Calculated properties

MgZnO2 (Pmc2₁) with 12.5% Si substitution for Zn (2.6×10²¹ cm⁻³), ordered alloy host, neutral dopants in a periodic supercell, lattice fixed at undoped r2SCAN values, C_s site, without spin-orbit coupling | HSE06 on r2SCAN geometries (remark: not checked against measurements; the host is distorted throughout the cell; the valence band edge is ill-defined) | computed VBM-referenced mean energy of the in-gap impurity band (IB): 2.84 eV | computed lower edge of the impurity band (IB) in the bandgap relative to E_V: 2.25 eV | computed upper edge of the in-gap impurity band relative to the VBM: 2.98 eV | occupancy of the in-gap impurity band: 100 % | dopant (Si) contribution to the in-gap defect band: 2 % | contribution from the neighbours of Si to the impurity band in the band gap: 2 %
4H-SiC (space group P63mc), Ge on Si's site next to a vacancy of C, on the hexagonal site of Si and the quasi-cubic site of C, net spin 1 μB at charge +1 and 0 μB at charge 0 | HISS (remark: a lower electronic state was found; such values missed their lab check) | vertical transition energy for radiative electron capture, initial charge state +1: 0.90 eV | vertical photoionization energy for electron emission from charge state 0: 2.37 eV | vertical transition energy for radiative hole capture, initial charge state 0: 1.31 eV | E_opt (vertical), hole photoionization to the valence band from charge +1: 2.79 eV
Hf2Si2O5N2 in the amorphous state, reaction Si-O + HCl → Si-Cl + H-O of one molecule with one Si-O bond, one bond chosen as representative, 1.67 Å long, coordination 2 O + 2 N at the attacked Si and 2 Si at the leaving O, angle at that O 129° | PBE0-D3(BJ) on r2SCAN+rVV10 geometries (remark: a learned potential made the glass) | computed electronic gap of the cell at k = 0 before the gas molecule enters: 4.85 eV | computed E_g (supercell, Γ, pre-reaction complex): 4.82 eV | computed HOMO–LUMO gap of the product cell at Γ: 4.77 eV
As2Se3 in the amorphous state, one Ar atom, at one cell's bottleneck, in a ring of 6 As and 5 Se atoms, centred 2.1 Å from the nearest atom of the undisturbed glass, closest contact Ar to As 3.09 Å, at the transition state | r2SCAN+rVV10 (remark: a learned potential made the glass; the top is approximate, as no saddle converged) | Bader charge on Ar: -0.05 e | displacement of the most displaced atom of the amorphous host: 1.03 Å | ΔE_strain of the amorphous host: 0.65 eV